First-principles data

* reaction CoCp(CO)2* → Co(CO)2* + (Cp)* on Si-terminated CoSi2(111) precovered with 16.1 Si per nm², 1.49 nm² of surface per periodic cell: r2SCAN+rVV10//rev-vdW-DF2 (remark: the same calculation in rev-vdW-DF2 missed its lab check on clean surfaces' barriers; DFT didn't follow the whole path; the clean surface's value is doubtful; it binds differently on the clean surface) ΔΔE_TS (covered − clean, each vs. gas phase) 0.15 eV